Calculated properties

Calculations on La$_{3}$P in #62 with r2SCAN+rVV10 yield an ε″ (interband, 3 eV) of 8.7 and an ε″ (interband, 5 eV) of 6.5. Calculations on CuTcO$_{4}$Br in #2 with r2SCAN shifted to the HSE06 gap yield a long-wavelength refractive index of 2.36, an electronic dielectric constant of 5.57, a 589 nm refractive index of 3.68, a Δn (long-wavelength limit) of 0.624, a birefringence value (Δn) at λ = 589 nm of 2.840 and a direct absorption onset at α = 1 μm⁻¹ of 2.02 eV. With r2SCAN+U, we obtain for CeIn$_{3}$Cl$_{6}$ in #14 a magnetic moment of 0.10 μB/atom. With DFT (r2SCAN), we obtain for Ti$_{3}$NbCo in #12 an abs(C$_{Q}$) for Co of 14.2 MHz and a highest Co NQR frequency of 2.72 MHz.